Formula & Case & Functional & Shortest nonbonded distance from adsorbate O to surface Al [Å] \\
\hline
SiMe3(OMe) adsorbed on fluorinated α-Al2O3(0001), with 15.3 bridging F per nm² & coverage 0.73 per nm², intact & r2SCAN+rVV10 & 3.38 \\